{"formula": "MgAl2S2Se2", "sg": "R-3m", "case": "(0001) biaxial strain, ε = -1.6%", "xc": "MACE-MPA-0+D3(BJ) (machine-learned potential)", "wavenumber of the lowest-lying optical phonon at the Brillouin zone centre (negative if imaginary) [cm-1]": 44.69}
{"formula": "In2AlAs3", "sg": "I-4m2", "xc": "PET-OMat-S (machine-learned potential)", "wavenumber of the lowest-lying optical phonon at the Brillouin zone centre (negative if imaginary) [cm-1]": 52.52}
{"formula": "AlBNSb", "sg": "P-6m2", "xc": "LDA", "wavenumber of the lowest-lying optical phonon at the Brillouin zone centre (negative if imaginary) [cm-1]": -216.3}
{"formula": "NbW", "sg": "Cmmm", "xc": "optB88-vdW", "wavenumber of the lowest-lying optical phonon at the Brillouin zone centre (negative if imaginary) [cm-1]": 161.9}
{"formula": "Se", "sg": "P3121", "case": "(0001) biaxial strain, ε = +1.5%", "xc": "PBE+D3(BJ)", "wavenumber of the lowest-lying optical phonon at the Brillouin zone centre (negative if imaginary) [cm-1]": 121.4}
{"formula": "Pb2SeTe", "sg": "R-3m", "case": "(0001) in-plane biaxial strain of +1%, no out-of-plane cell relaxation", "xc": "GFN1-xTB (tight binding)", "wavenumber of the lowest-lying optical phonon at the Brillouin zone centre (negative if imaginary) [cm-1]": -59.62}
{"formula": "HfZrTiN3", "sg": "P3m1", "xc": "SevenNet-l3i5 (machine-learned potential)", "wavenumber of the lowest-lying optical phonon at the Brillouin zone centre (negative if imaginary) [cm-1]": 109.8}
{"formula": "HgZnS2", "sg": "R3m", "case": "(0001) biaxial strain, ε = +1%", "xc": "PET-OMat-S (machine-learned potential)", "wavenumber of the lowest-lying optical phonon at the Brillouin zone centre (negative if imaginary) [cm-1]": 42.89}